Relaxed structures from a DFT study of a vacancy of Cu in Cu2O (Pn-3m)

They can include metastable forms and reference structures, such as a clean host or a free molecule. Learned potentials proposed many of the starting structures, and made any amorphous part.

A periodic cell (Cu79O40, charge -1), relaxed in HSE06:
119
Lattice="-8.494 4.247 8.494 8.494 -8.494 4.247 8.494 4.247 8.494" pbc="T T T"
Cu 2.128 -0.003 2.11
O 3.187 -1.063 3.187
Cu 6.4 -6.386 4.224
Cu 4.246 -4.244 4.249
Cu 2.123 -2.124 4.247
Cu 0.001 -0.004 4.244
Cu 4.25 0.002 4.244
Cu 2.131 2.119 4.24
O 5.305 -3.178 5.315
O -3.233 1.105 5.343
O 1.068 1.059 5.307
O 5.317 1.066 5.299
Cu 8.487 -6.372 6.373
Cu 6.366 -4.248 6.374
Cu -0.006 -2.119 6.37
Cu 4.226 -2.136 6.389
Cu 8.492 -2.119 6.371
Cu -2.157 0.031 6.376
Cu 2.107 -0.019 6.383
Cu 6.377 0.007 6.372
Cu 0.001 2.12 6.37
Cu 4.251 2.122 6.367
Cu -4.313 2.188 6.395
O 7.422 -5.318 7.441
O -1.082 -1.043 7.41
O 7.443 -1.049 7.441
O -1.061 3.184 7.431
O 3.186 3.182 7.433
O 7.431 3.179 7.442
O -5.39 3.268 7.366
O 3.144 -1.095 7.457
Cu 6.341 -6.356 8.516
Cu 8.488 -4.25 8.496
Cu 4.241 -4.247 8.496
Cu 2.104 -2.183 8.542
Cu 6.374 -2.115 8.492
Cu 10.617 -2.119 8.492
Cu -0.003 -0.007 8.489
Cu 4.221 -0.026 8.5
Cu 8.519 0.025 8.487
Cu -2.127 2.119 8.497
Cu 2.124 2.117 8.495
Cu 6.367 2.114 8.495
Cu -8.488 4.246 8.491
Cu -0.006 4.248 8.498
O 5.311 -3.18 9.545
O 5.297 1.048 9.545
O 9.597 1.093 9.531
O 1.144 -3.27 9.623
O 9.555 -3.184 9.554
O -3.165 1.043 9.578
O 1.065 1.054 9.557
Cu 6.357 -4.251 10.619
Cu 10.617 -4.248 10.617
Cu 0.066 -2.189 10.593
Cu 4.247 -2.13 10.617
Cu 8.49 -2.124 10.62
Cu 12.741 -2.121 10.618
Cu -2.09 -0.032 10.612
Cu 2.126 -0.02 10.617
Cu 6.364 -0.008 10.615
Cu 10.634 0.017 10.604
Cu -4.242 2.119 10.617
Cu -0.001 2.118 10.614
Cu 4.248 2.118 10.616
Cu 8.515 2.134 10.598
Cu -2.141 4.233 10.597
Cu 2.124 4.249 10.624
Cu 6.375 4.248 10.611
O -1.014 -1.106 11.644
O 3.199 -1.065 11.689
O 7.424 -1.067 11.687
O 11.673 -1.06 11.68
O -1.069 3.185 11.669
O 3.196 3.187 11.684
O 7.435 3.178 11.671
Cu 4.192 -4.265 12.691
Cu 12.747 -4.245 12.737
Cu 2.128 -2.129 12.74
Cu 6.351 -2.144 12.733
Cu 10.61 -2.121 12.747
Cu 0.017 -0.025 12.721
Cu 8.491 -0.003 12.743
Cu -2.127 2.125 12.739
Cu 2.123 2.123 12.741
Cu 6.374 2.122 12.742
Cu -0.01 4.251 12.731
Cu 4.258 -0.005 12.751
Cu 4.23 4.272 12.761
O 1.057 -3.179 13.804
O 5.28 -3.221 13.773
O 9.547 -3.183 13.812
O 13.813 -3.177 13.792
O 1.051 1.059 13.797
O 5.316 1.062 13.812
O 9.554 1.061 13.801
O 1.049 5.311 13.793
Cu 4.24 -2.142 14.843
Cu 8.501 -2.105 14.885
Cu 12.748 -2.123 14.861
Cu 2.123 -0.003 14.857
Cu 6.388 0.014 14.884
Cu 10.613 0.002 14.877
Cu 4.248 2.129 14.868
Cu 2.122 4.266 14.865
Cu 0.001 6.376 14.865
O 3.194 -1.065 15.916
O 11.685 -1.07 15.925
O 3.182 3.192 15.925
O 7.461 -1.026 15.955
Cu 2.144 6.428 16.94
Cu 6.39 -2.104 16.995
Cu 10.613 -2.119 16.989
Cu 4.253 -0.001 16.983
Cu 8.55 0.016 17.038
Cu 6.374 2.128 16.984
Cu 4.25 4.253 16.993
O 5.309 1.063 18.05
Cu 6.385 0.003 19.109

A periodic cell (Cu79O40, net moment 1 μB), relaxed in HSE06:
119
Lattice="-8.494 4.247 8.494 8.494 -8.494 4.247 8.494 4.247 8.494" pbc="T T T"
Cu 2.106 -0.003 2.167
O 3.18 -1.075 3.217
Cu 6.443 -6.342 4.19
Cu 8.443 -8.461 4.304
Cu 4.299 -4.201 4.268
Cu 2.116 -2.142 4.286
Cu 0.045 0.01 4.309
Cu 4.262 0.002 4.252
Cu 2.159 2.095 4.268
O 5.321 -3.057 5.297
O -3.197 1.08 5.333
O 5.347 1.08 5.284
O 1.141 1.031 5.39
Cu -4.364 2.137 6.316
Cu 8.465 -6.313 6.427
Cu 6.362 -4.154 6.36
Cu 4.2 -2.122 6.45
Cu -2.132 0.008 6.393
Cu 6.39 0.027 6.378
Cu 0.024 2.105 6.396
Cu 4.271 2.111 6.367
Cu 2.119 -0.085 6.505
O -5.611 3.167 7.223
O 3.187 3.14 7.443
O -1.087 3.178 7.413
O 7.39 -5.233 7.456
O -1.07 -1.061 7.462
O 7.445 -1.015 7.473
O 3.097 -1.194 7.623
Cu 6.599 2.135 8.288
Cu 4.246 -4.289 8.432
Cu 4.296 4.216 8.45
Cu 6.352 -6.336 8.515
Cu 8.484 -4.205 8.531
Cu 6.356 -2.104 8.497
Cu 10.602 -2.114 8.511
Cu -0.029 0.014 8.546
Cu 4.257 -0.024 8.499
Cu -2.153 2.124 8.483
Cu 2.109 2.104 8.531
Cu -0.024 4.233 8.494
Cu 8.527 0.004 8.566
Cu 2.094 -2.369 8.691
O 5.427 1.139 9.369
O 5.273 -3.204 9.516
O 9.556 -3.164 9.613
O 9.607 1.041 9.649
O -3.207 1.056 9.55
O 1 1.107 9.624
O 1.043 -3.494 9.754
Cu 6.369 0.043 10.536
Cu 4.346 2.136 10.501
Cu 6.328 -4.262 10.598
Cu 10.621 -4.264 10.642
Cu 0.038 -2.219 10.645
Cu 12.773 -2.162 10.634
Cu 4.215 -2.148 10.592
Cu -2.101 0.021 10.602
Cu 2.075 -0.006 10.629
Cu -4.259 2.123 10.622
Cu 2.16 4.225 10.613
Cu -2.15 4.264 10.591
Cu 6.429 4.259 10.586
Cu 8.448 -2.11 10.656
Cu 10.666 -0.038 10.697
Cu 8.522 2.134 10.665
Cu 0.005 2.245 10.703
O -0.983 -1.021 11.632
O 3.269 3.15 11.625
O 3.135 -1.108 11.662
O 7.324 -1.06 11.686
O 11.754 -1.092 11.74
O 7.464 3.228 11.707
O -0.986 3.4 11.765
Cu 4.01 -4.3 12.558
Cu 6.254 -2.197 12.69
Cu 4.203 -0.014 12.691
Cu 8.429 -0.018 12.743
Cu 0.031 0.062 12.733
Cu 2.167 2.149 12.722
Cu 6.356 2.151 12.713
Cu 4.279 4.245 12.723
Cu 2.149 6.32 12.695
Cu 10.643 -2.153 12.762
Cu 2.077 -2.125 12.782
Cu -2.072 2.278 12.767
Cu 0.013 4.516 12.899
O 5.181 -3.348 13.677
O 13.883 -3.2 13.719
O 5.246 1.091 13.734
O 9.557 -3.218 13.808
O 9.519 1.031 13.812
O 1.083 1.127 13.816
O 1.017 -3.166 13.882
O 1.054 5.607 14.006
Cu 4.202 -2.217 14.778
Cu 12.802 -2.161 14.789
Cu 8.479 -2.124 14.828
Cu 6.311 0.021 14.783
Cu 10.608 -0.04 14.846
Cu 4.199 2.144 14.83
Cu 2.126 0.009 14.859
Cu 8.481 2.106 14.896
Cu 0.02 2.191 14.883
Cu 2.081 4.359 14.905
Cu 1.052 7.425 14.919
O -0.77 7.443 15.721
O 7.398 -1.02 15.835
O 3.189 -1.112 15.876
O 11.706 -1.132 15.85
O 3.134 3.2 15.901
Cu 6.355 -2.091 16.917
Cu 8.457 0.024 16.934
Cu 4.242 -0.046 16.957
Cu 6.356 2.097 16.997
Cu 4.217 4.241 16.976
Cu 2.173 6.336 17.051
O 5.305 1 18.048
Cu 6.478 -0.036 19.045

A periodic cell (Cu79O40, charge -1), relaxed in HSE06:
119
Lattice="-8.494 4.247 8.494 8.494 -8.494 4.247 8.494 4.247 8.494" pbc="T T T"
Cu 2.115 0.001 2.135
O 3.196 -1.057 3.196
Cu 6.431 -6.375 4.205
Cu 4.286 -4.232 4.245
Cu 4.272 0.008 4.243
Cu 2.131 -2.125 4.255
Cu 0.023 0.008 4.274
Cu 2.15 2.121 4.25
O 5.326 -3.124 5.292
O -3.229 1.104 5.341
O 1.104 1.058 5.34
O 5.353 1.076 5.283
Cu 8.467 -6.349 6.399
Cu 6.37 -4.205 6.365
Cu 4.23 -2.123 6.4
Cu -2.156 0.025 6.38
Cu 2.124 -0.037 6.426
Cu 6.398 0.021 6.373
Cu 0.008 2.119 6.377
Cu 4.282 2.119 6.362
Cu -4.346 2.178 6.367
O -5.486 3.248 7.324
O -1.084 -1.053 7.423
O -1.083 3.182 7.419
O 3.197 3.159 7.431
O 7.408 -5.274 7.455
O 3.143 -1.124 7.514
O 7.449 -1.028 7.464
Cu 6.511 2.13 8.392
Cu 6.34 -6.343 8.517
Cu 4.231 -4.275 8.457
Cu 8.495 -4.223 8.511
Cu 6.365 -2.108 8.491
Cu 10.611 -2.097 8.486
Cu -0.014 -0.005 8.503
Cu 4.258 -0.01 8.487
Cu 8.53 0.021 8.529
Cu -2.138 2.116 8.492
Cu 2.127 2.106 8.503
Cu -0.013 4.239 8.484
Cu 4.283 4.231 8.47
Cu 8.477 4.225 8.507
Cu 2.117 -2.259 8.576
O 5.285 -3.194 9.518
O 5.376 1.105 9.456
O 1.121 -3.369 9.643
O 9.573 -3.169 9.574
O -3.178 1.037 9.566
O 1.044 1.065 9.573
O 9.612 1.066 9.596
Cu 6.336 -4.254 10.601
Cu 10.634 -4.254 10.622
Cu 0.07 -2.214 10.602
Cu 12.788 -2.16 10.625
Cu 4.231 -2.14 10.6
Cu 8.481 -2.114 10.629
Cu -2.082 -0.02 10.602
Cu 2.108 -0.025 10.616
Cu 6.377 0.023 10.571
Cu 10.666 -0.015 10.644
Cu -4.238 2.12 10.62
Cu 4.305 2.131 10.555
Cu 8.521 2.132 10.634
Cu 0.02 2.169 10.646
Cu 2.145 4.235 10.61
Cu -2.124 4.25 10.601
Cu 6.403 4.253 10.601
O -0.983 -1.08 11.631
O 3.234 3.164 11.649
O 3.165 -1.098 11.681
O 7.384 -1.063 11.679
O 11.733 -1.088 11.693
O 7.45 3.2 11.696
O -1.002 3.281 11.709
Cu 4.117 -4.271 12.658
Cu 6.315 -2.163 12.714
Cu 10.639 -2.142 12.739
Cu 0.029 0.009 12.722
Cu 4.222 -0.009 12.722
Cu 8.471 -0.006 12.733
Cu 2.141 2.137 12.727
Cu 6.357 2.141 12.732
Cu -2.082 2.196 12.745
Cu 4.244 4.263 12.741
Cu 2.101 6.335 12.718
Cu 2.093 -2.14 12.763
Cu 0.014 4.391 12.806
O 5.25 -3.268 13.744
O 1.018 -3.184 13.839
O 9.559 -3.202 13.791
O 13.846 -3.183 13.762
O 1.061 1.091 13.802
O 5.264 1.087 13.775
O 9.549 1.053 13.794
O 0.998 5.482 13.903
Cu 4.23 -2.163 14.821
Cu 8.494 -2.116 14.838
Cu 12.765 -2.146 14.829
Cu 6.343 0.027 14.823
Cu 4.206 2.158 14.841
Cu 2.124 0.013 14.858
Cu 10.613 -0.023 14.852
Cu 8.486 2.119 14.868
Cu 0.011 2.166 14.872
Cu 2.067 4.344 14.862
O -0.877 7.374 15.816
O 3.199 -1.067 15.901
O 11.678 -1.115 15.89
O 7.431 -1.017 15.87
O 3.139 3.23 15.892
Cu 6.39 -2.095 16.945
Cu 4.272 -0.023 16.982
Cu 8.514 0.022 16.952
Cu 6.38 2.099 16.993
Cu 4.229 4.256 16.975
Cu 2.151 6.396 17.004
O 5.351 1.005 18.068
Cu 9.562 -1.058 19.098
Cu 6.474 -0.059 19.098

A periodic cell (Cu79O40, net moment 1 μB), relaxed in HSE06:
119
Lattice="-8.494 4.247 8.494 8.494 -8.494 4.247 8.494 4.247 8.494" pbc="T T T"
Cu 2.135 -0.01 2.094
O 3.182 -1.063 3.184
Cu 6.4 -6.378 4.211
Cu 0.002 -0.005 4.239
Cu 4.248 -0.001 4.245
Cu 2.139 2.116 4.236
Cu 4.245 -4.245 4.252
Cu 2.125 -2.129 4.251
O 5.305 -3.184 5.321
O -3.256 1.132 5.339
O 1.075 1.052 5.3
O 5.318 1.059 5.305
Cu -4.367 2.236 6.314
Cu 8.499 -6.377 6.361
Cu 6.377 -4.252 6.37
Cu 0 -2.121 6.364
Cu 4.228 -2.141 6.394
Cu 8.488 -2.127 6.377
Cu -2.168 0.042 6.362
Cu 2.111 -0.027 6.381
Cu 6.376 0 6.379
Cu 0.009 2.114 6.362
Cu 4.251 2.119 6.37
O -5.403 3.279 7.326
O 7.435 -5.322 7.433
O -1.087 -1.038 7.389
O -1.058 3.177 7.426
O 3.186 3.182 7.435
O 7.409 3.186 7.447
O 3.148 -1.102 7.46
O 7.441 -1.057 7.45
Cu 6.352 -6.361 8.503
Cu 8.499 -4.252 8.492
Cu 2.105 -2.187 8.544
Cu 6.37 -2.125 8.504
Cu 10.619 -2.116 8.491
Cu -0.011 -0.005 8.475
Cu 4.222 -0.031 8.506
Cu 8.515 0.023 8.492
Cu -2.132 2.118 8.48
Cu 2.118 2.119 8.492
Cu 6.355 2.113 8.503
Cu -0.001 4.246 8.5
Cu 4.234 -4.275 8.563
O 1.046 1.061 9.548
O 9.604 1.102 9.517
O 1.155 -3.28 9.628
O 5.301 -3.183 9.572
O 9.557 -3.182 9.555
O 5.297 1.038 9.556
O -3.182 1.06 9.558
Cu 6.36 -4.259 10.623
Cu 10.62 -4.248 10.617
Cu 0.069 -2.189 10.584
Cu 4.246 -2.106 10.629
Cu 8.497 -2.123 10.625
Cu 12.738 -2.114 10.613
Cu -2.1 -0.02 10.594
Cu 2.111 -0.006 10.612
Cu 6.37 -0.012 10.625
Cu 10.63 0.023 10.602
Cu -4.249 2.124 10.615
Cu -0.009 2.124 10.617
Cu 4.245 2.112 10.62
Cu 8.515 2.133 10.593
Cu -2.14 4.233 10.602
Cu 2.124 4.241 10.622
Cu 6.375 4.252 10.605
O -1.02 -1.098 11.623
O 7.432 -1.071 11.696
O 11.672 -1.054 11.679
O 3.19 -1.041 11.69
O -1.067 3.194 11.682
O 3.19 3.183 11.688
O 7.434 3.181 11.664
Cu 4.171 -4.252 12.671
Cu 12.748 -4.242 12.736
Cu 2.129 -2.122 12.729
Cu 6.355 -2.146 12.739
Cu 0.01 -0.024 12.711
Cu -2.128 2.123 12.744
Cu 2.116 2.115 12.742
Cu 6.383 2.121 12.74
Cu -0.004 4.26 12.745
Cu 10.616 -2.116 12.752
Cu 4.261 0.005 12.756
Cu 8.502 -0.006 12.752
Cu 4.226 4.269 12.754
Cu 2.16 6.394 12.82
O 1.068 -3.187 13.787
O 5.277 -3.237 13.761
O 9.553 -3.181 13.817
O 13.815 -3.167 13.788
O 9.571 1.049 13.815
O 1.044 1.052 13.799
O 5.334 1.059 13.817
O 1.055 5.329 13.816
Cu 4.247 -2.148 14.837
Cu 8.507 -2.11 14.891
Cu 12.753 -2.122 14.867
Cu 2.125 -0.007 14.856
Cu 6.402 0.007 14.891
Cu 10.625 -0.007 14.904
Cu 4.259 2.122 14.865
Cu 2.13 4.269 14.867
Cu -0.023 6.377 14.88
O 3.202 -1.07 15.91
O 3.189 3.193 15.916
O 11.7 -1.079 15.964
O 7.471 -1.038 15.967
Cu 2.125 6.457 16.924
Cu 6.391 -2.112 17.002
Cu 4.255 0.001 16.976
Cu 8.559 0.01 17.043
Cu 6.375 2.133 16.969
Cu 4.25 4.257 16.979
O 5.306 1.075 18.039
Cu 6.37 0.013 19.107
Cu 8.499 -0.003 21.222
